Simulation summary

At the r2SCAN+rVV10 level, CuScHfS4 (P3m1, #156) shows an energy of formation of -1.59 eV/atom.
According to r2SCAN+rVV10, Cs2PbSn (C2) has an energy of formation of -0.35 eV/atom.
According to r2SCAN+rVV10, PbF3 (R-3, #148) has an energy of formation of -2.33 eV/atom.
According to HSE, K3LiO2 (Ibam, #72) has an energy of formation of -1.02 eV/atom.